First-principles data

bare (001) surface of monoclinic HfO2, surface Hf atom (bonded to 5 O, and to 2 Cl of the adsorbate; 0.7 Å below the adsorbate-free surface's top heavy atom) beside reacted TiCl4 (split into Cl3Ti (on Hf and O) and Cl (on Hf)), areal coverage of 0.95 per square nanometer
functional: PBEsol ΔSCF on r2SCAN+rVV10 geometries
remark: its lab check passed, but had no case like this; the surface is metastable, as it has a lower form; other products may be lower; less sure for a transition metal in a compound
binding energy offset of the hafnium 4f7/2 photoemission peak from the substrate's own peak: 0.08 eV

α-cristobalite SiO2(101) with 4.9 single silanols per nm², Hf atom (in C12H14Hf; bonded to 10 C, and to O of the surface) of the adsorbed product of the step O-Hf(MeCp)2(OMe)* + H → O-Hf(MeCp)2* + MeOH (earlier: Hf(MeCp)2Me(OMe) binds at O-H and loses Me as CH4), coverage 0.61 per nm²
functional: r2SCAN ΔSCF on r2SCAN+rVV10 geometries
remark: not checked against measurements; the product may have lower forms; about the mean of a spin-split line; less sure for a transition metal in a compound
core-level Hf 4f7/2 binding-energy shift (relative to Hf bonded to O and 11 C in gaseous Hf(MeCp)2Me(OMe)): -0.09 eV
initial-state part of the Hf 4f7/2 shift (relative to Hf bonded to O and 11 C in gaseous Hf(MeCp)2Me(OMe)): 0.49 eV
final-state (screening) part of the Hf 4f7/2 shift (relative to Hf bonded to O and 11 C in gaseous Hf(MeCp)2Me(OMe)): -0.58 eV